When a sheet of Bi2InSbS6 is calculated with PBEsol+D3(BJ), the computed smallest direct gap is 1.345 eV.